{"formula": "La3YO8", "sg": "Cm", "xc": "PBEsol", "θD from elastic constants [K]": 407.9}
{"formula": "BiSbIn2O6", "sg": "R3", "xc": "MACE-MPA-0+D3(BJ) (machine-learned potential)", "θD from elastic constants [K]": 231.9}
{"formula": "In3BN2As2", "sg": "Cm", "xc": "PBEsol", "θD from elastic constants [K]": 306.0}
{"formula": "NiGaAs", "sg": "F-43m", "xc": "PBEsol", "θD from elastic constants [K]": 289.8}